First-principles data

* β-Si3N4(0001) terminated with 6.0 NH2 and 6.0 NH groups per nm², reaction N-H* + HfCp(NMe2)3 → N-Hf(NMe2)3* + CpH (first ligand exchange), 1.50 nm² simulation cell: r²SCAN+rVV10 Bader partial charge of the reacting nitrogen atom at the transition state -1.73 e, Bader partial charge of the reacting hydrogen atom at the transition state 0.31 e, Bader partial charge of the reacting hafnium atom at the transition state 2.42 e
* amorphous InGaZnO4, O atom (bonded to 1 Ga and 2 Zn; 2.98 Å from the defect) at interstitial H (charge -1; as a hydroxyl; nearest metals Zn at 2.3 Å, Zn at 2.5 Å, Ga at 2.6 Å, Zn at 2.6 Å and Ga at 2.7 Å): r2SCAN (remark: such values missed their lab check; a learned potential made the glass; metals trap two of the electrons, and in HSE06 such forms are almost never as stable as charge +1) C_Q (e²qQ/h) of ¹⁷O 3.03 MHz, quadrupolar asymmetry 0.55
* bare Ru(0001), reaction Hf(NO3)4 → HfN4O12* (with its ring open) at a full inhibitor layer of acetylacetone (enol) (bound by Hacac → C5H7O2* + ½ H2; 2.5 per nm²), 1.57 nm² cell: r²SCAN+rVV10 (remark: not checked against measurements; the inhibitors move aside, over an unknown barrier) ΔE_r for forming the adsorbed products from the non-interacting reactants -3.68 eV
* transition state in the aqueous cleavage of the Ga-N bond of [Ga(OH)3-NH2]⁻ (a cluster model of GaN in an alkali) by acid hydrolysis with H3O⁺, 3 further explicit waters, etchant at 1 mol/L, hydrolysis; at this point: Ga-N breaks: ωB97M-V/SMD//B3LYP-D4 Wiberg index of the scissile Ga–N bond to the leaving group 0.10, IAO net charge q(Ga) of the central atom 1.35 e, partial charge on the leaving nitrogen from intrinsic atomic orbital analysis -0.84 e
* a-In–Ga–Zn–O with cation ratio In:Ga:Zn = 4:1:1, O atom (bonded to 4 In at 2.10 to 2.27 Å), melt-quench model no. 2, without defects: LAK on r²SCAN geometries (remark: such values missed their lab check; a learned potential made the glass) C_Q (e²qQ/h) of ¹⁷O 2.32 MHz
* a-In–Ga–Zn–O with cation ratio In:Ga:Zn = 2:1:3, O atom (bonded to 2 In, 1 Ga and 1 Zn at 1.86 to 2.35 Å), melt-quench model no. 1, without defects: LAK on r²SCAN geometries (remark: such values missed their lab check; a learned potential made the glass) C_Q (e²qQ/h) of ¹⁷O -3.14 MHz
* t-HfO2 (101) slab in vacuum (P42/nmc, 6 cation layers), indexed to lattice parameters 3.6, 3.6 and 5.2 Å, clean slab, each 45 Å² surface cell containing 1 O vacancy and 2 Gd on second-cation-layer Hf sites: PBEsol on r²SCAN+rVV10 geometries (remark: the same calculation in r2SCAN+rVV10 missed its lab check; the doped film is only metastable; the doped film is only metastable with the dopants in the middle) dopant segregation energy relative to the middle of the slab (negative = favorable) -0.474 eV per Gd
* TaSi2 (space group P6222), Mg migration by the vacancy mechanism, on Si's site, paired with a vacancy of Si, rich limits set by the pure elements or spontaneous vacancies, ignoring other compounds: RPBE on r²SCAN geometries (remark: the same calculation in r2SCAN missed its lab check; diffusion in real samples may be far faster) activation energy for diffusion including vacancy formation in the tantalum-rich limit 1.98 eV, activation energy for diffusion including vacancy formation in the silicon-rich limit 2.65 eV
* orthorhombic TiSi (space group Pnma), 0.2 at% Ti above stoichiometry: RPBE + transition-state theory with r²SCAN vibrations (remark: the same calculation in r2SCAN missed its lab check on diffusion in compounds; leaves out a mechanism that could be faster; a lower path may exist) diffusion activation energy Q of Ti in the c direction at 300 °C (net atomic transport, not tracer) 2.73 eV, lg D of Ti parallel to c at 100 °C, mass-transport diffusivity rather than tracer diffusivity, D in cm² s⁻¹ -40.9, lg D of Ti parallel to c at 300 °C, mass-transport diffusivity rather than tracer diffusivity, D in cm² s⁻¹ -27.9, lg D of Ti parallel to c at 400 °C, mass-transport diffusivity rather than tracer diffusivity, D in cm² s⁻¹ -24.3
* an isolated pair of neutral Zr and Cd atoms, lowest electronic state found: scalar-relativistic r²SCAN E(HOMO) at a distance of 2.2 Å -3.79 eV, E(HOMO) at a distance of 2.4 Å -3.69 eV, E(HOMO) at a distance of 2.6 Å -3.61 eV, E(HOMO) at a distance of 2.8 Å -3.54 eV
* gas-phase reaction Mo(iPrCp)2H2 + NH3 → Mo(iPrCp)H2(NH2) + iPrCpH: PBE0-D3(BJ) (remark: not checked against measurements; the saddle lies below the separated products; the functionals disagree widely; the barrier from the reactants' complex may be much higher) one-step activation enthalpy at 298 K relative to the separated reactants 188.3 kJ/mol, activation entropy ΔS‡ at 298 K and 1 bar, elementary step, referenced to the isolated reactants -161 J/(mol K)
* methylated a-SiO2 (SiOCH model) with 2.8 Si-CH3 and 1.4 OH per nm², reaction O-H* + Ta(NtBu)(NMe2)3 → O-Ta(NtBu)(NMe2)2* + HNMe2 (Ta(NtBu)(NMe2)3 = (tert-butylimido)tris(dimethylamido)tantalum), 10 Pa gas pressure, 1.45 nm² cell: transition-state theory on optB88-vdW//r²SCAN+rVV10 (remark: r2SCAN+rVV10 missed its lab check on sticking probabilities; an upper limit; no saddle was found; one patch of a glass that a learned potential made; the slab may have a lower form) log10 of the reaction probability per impingement at T = 250 °C 0.0
* dissociation of adsorbed NO into adsorbed N and O on Si-terminated Mo5Si3(110): harmonic transition-state theory on optB88-vdW//rev-vdW-DF2 (remark: the same calculation in rev-vdW-DF2 missed its lab check on barriers) lg(k_fwd/s⁻¹) at 200 °C 10.9, lg(k_fwd/s⁻¹) at 300 °C 11.3, lg(k_fwd/s⁻¹) at 400 °C 11.7, log10 of the site-normalized backward rate constant in s⁻¹ at unit coverages, 300 °C -12.7
* gaseous Li(dmae), name: (2-dimethylaminoethoxo)lithium: binary-encounter-Bethe (BEB) theory on Hartree-Fock orbitals with an ωB97M-V threshold (remark: not checked against measurements) total ionisation cross section σ_ion for 50 eV electrons 15.0 Å², total ionisation cross section σ_ion for 70 eV electrons 16.1 Å², total ionisation cross section σ_ion for 100 eV electrons 15.8 Å², total ionisation cross section σ_ion for 200 eV electrons 12.8 Å², total ionisation cross section σ_ion for 500 eV electrons 7.57 Å², total ionisation cross section σ_ion for 1000 eV electrons 4.61 Å²
* clean tungsten (110) surface, MoF6 adsorbed on a full inhibitor layer of 3-hexyne (bound by hexyne → C6H9* + ½ H2; 3.4 per nm²), less one molecule per cell,, 1.48 nm² periodic slab model: transition-state theory on rev-vdW-DF2//r²SCAN+rVV10 (remark: not checked against measurements; with estimated vibrations) Arrhenius desorption activation energy of the intact molecule at 400 °C 2.46 eV, decadic logarithm of the molecular desorption rate constant in s⁻¹ at 250 °C -7.2, decadic logarithm of the molecular desorption rate constant in s⁻¹ at 400 °C -1.9, decadic logarithm of the molecular desorption rate constant in s⁻¹ at 550 °C 1.5
* zincblende AlP (space group F-43m), Ta on the Al site (TaAl), neutral defect with 2 unpaired electrons, concentration 1 × 10²⁰ cm⁻³: HSE06 (partly with r²SCAN force constants) + T-matrix and Boltzmann transport (remark: the same calculation in r2SCAN missed its lab check; leaves out scattering by the defect's spin or reorientation) average defect scattering rate of 1 THz phonons from mass contrast alone 1.6 ns⁻¹, average defect scattering rate of 1.5 THz phonons from mass contrast alone 17 ns⁻¹, average defect scattering rate of 2 THz phonons from mass contrast alone 260 ns⁻¹, average defect scattering rate of 3 THz phonons from mass contrast alone 110 ns⁻¹, average defect scattering rate of 4 THz phonons from mass contrast alone 65 ns⁻¹, average defect scattering rate of 6 THz phonons from mass contrast alone 65 ns⁻¹
* B2H6 on the unpassivated, Ti-terminated (111) surface of TiN, coverage 1.08 per nm², reacted: split into 2 × BH2 (on Ti) and 2 × H (on Ti), 4 B-H bonds opened: vdW-DF2 (remark: may include a change of the slab's magnetic state) shortest bond from adsorbate B to surface Ti 2.11 Å
* the aqueous cleavage of the B-O bond of [BF(OH)2-OH]⁻ by HF, 3 further explicit waters, etchant at 1 mol/L, dissociative path: ωB97M-V/SMD//B3LYP-D4 (remark: this method missed its lab check) overall free-energy barrier ΔG‡ (25 °C, largest climb from the reactants or any earlier minimum) 31.8 kJ/mol, log10(k_Eyring/s⁻¹) per bond at 25 °C with 1 mol/L etchant 7.2
* F-terminated Si0.5Ge0.5(100)-(2×1) with one F per dimer atom, etch step (*Si)SiF3 → *SiF + SiF2(g) (SiF2 leaving; once the site has reacted with 2 F2), at the Si that starts bonded to F at 1.56, F at 1.58, F at 1.59 and Si at 2.34 Å, whose 1.59 Å bond breaks, whose 2.34 Å bond breaks, 1.22 nm² cell: rev-vdW-DF2//r²SCAN+rVV10 (remark: r2SCAN+rVV10 missed its lab check on desorption; may include the relief of strain in an etched pit; one random arrangement of the alloy) ΔE_rxn (to separated products) 2.01 eV
* cubic PtAl (space group P213), unsupported 0.69-nm-thick nanosheet with (110) faces, made, 12 atomic layers, Al termination on both faces, as-cut d_12 = 0.65 Å to the mixed Al/Pt subsurface layer: PBEsol on rescaled r²SCAN geometries (remark: this method missed its lab check on elements' work functions) Φ 4.66 eV
* reactant complex of the gas-phase abstraction Ru(EtCp)2 + OH → Ru(cyclo[C(CHCH3)CHCHCHCH])(EtCp) + H2O, doublet state: ωB97X-D3(BJ) entropy change from the isolated reactants at 298 K and 1 bar -121.7 J/(mol K), net Hirshfeld charge on the first reactant moiety 0.05 e, net spin population on the first reactant fragment 0.01
* Ti:Hf0.5Zr0.5O2 in the non-polar Pbcn phase, 12.5% Ti on cation sites, zero pressure, one Hf14Zr14Ti4O64 SQS: r²SCAN+rVV10 (remark: not checked against measurements) calculated band gap (counting any defect levels) 3.79 eV
* the gas-phase reaction BiH3 → BiH2 + H: ωB97M(2)//PBE0-D3(BJ) (remark: not checked against measurements) bond-breaking enthalpy at 298 K 245.0 kJ/mol
* (001)-oriented anatase TiO2 after surface hydroxylation (4.7 × 10¹⁴ terminal OH groups/cm²), surface O atom (bonded to Ti; accepting an H bond from N, accepting 2 H bonds from O; 0.2 Å below the adsorbate-free surface's top heavy atom) beside reacted NH3 (turned into NH4 (with H from the slab, with no bond to the surface)), coverage 0.78 × 10¹⁴ cm⁻²: HSE06 ΔSCF on r²SCAN+rVV10 geometries (remark: the real surface's full reconstruction is left out; other products may be lower) oxygen 1s ionisation energy referred to the adsorbate-free surface's vacuum level after calibration against a single measured line 535.31 eV, binding energy offset of the oxygen 1s photoemission peak from the substrate's own peak -0.45 eV